- quartz (silicon(IV) oxide) (space group P3221), zinc on the silicon site (ZnSi), charge -1, spin 1/2, about C2 symmetry, nucleus: Si with 4 O at 1.59 to 1.63 Å, 1.59 Å from the atom with the most spin, mean of 2 alike: r2SCAN on HSE06 geometries N↑ − N↓ in the atom's Voronoi cell 0.001 electrons
- diamond cubic Si (space group Fd-3m), As on Si's site next to a vacancy of Si, charge 0, spin 1/2, about Cs symmetry, nucleus: Si with 4 Si at 2.36 Å, 5.91 Å from the atom with the most spin: HSE06 N↑ − N↓ in the atom's Voronoi cell 0.015 electrons, atomic s spin population ρ_s (PAW sphere) 0.001 electrons, p-orbital spin population in the atom's PAW sphere 0.005 electrons, integrated d spin density inside the atomic PAW sphere 0.001 electrons
- monoclinic hafnium dioxide, cobalt at an interstitial site (Co_i), charge 0, spin 1/2, about C1 symmetry, nucleus: Co with 4 O at 1.92 to 2.16 Å and 5 Hf at 2.60 to 2.75 Å, part of the defect and with the most spin: r2SCAN on HSE06 geometries N↑ − N↓ in the atom's Voronoi cell 1.274 electrons
- 4H-carborundum, nitrogen on the carbon site complexed with oxygen at an interstitial site (N_C–O_i), 4H polytype, charge 0, spin 1/2, on the quasi-cubic site of C, about Cs symmetry, nucleus: Si with 4 C at 1.88 to 1.89 Å, 2.71 Å from the atom with the most spin, mean of 2 alike: DD-PBE0 on HSE06 geometries (remark: this charge is never the stable one) N↑ − N↓ in the atom's Voronoi cell 0.043 electrons